crystal & case & method & remark & result \\
\hline
dissociation of adsorbed CH$_{3}$CH into adsorbed CH$_{3}$C and an adsorbed H atom on Si-terminated PtSi(011) (axes b < a < c) & - & RPBE//rev-vdW-DF2 & not checked against measurements; the surface itself rearranges & reaction energy at infinite separation of the adsorbed species 0.31 eV \\
Gd–Si co-doped polar o-phase Hf$_{0.5}$Zr$_{0.5}$O$_{2}$ (Pca2_1) with Gd on 6.25% and Si on 3.12% of cation sites, compensated by vacancies on 1.56% of O sites & stress-free, one quasi-random Zr15Hf14Gd2SiO63 cell, uniform polarization reversal through the tetragonal structure & LDA & not checked against measurements & ΔE$_{sw}$ (switching barrier) 39.4 meV per formula unit; end-point energy difference of the switching path (final minus initial) at fixed dopant arrangement 29.4 meV per formula unit; ferroelectric polarization P$_{s}$ along c, half of the total reversal 2P_s 45.8 μC/cm2 \\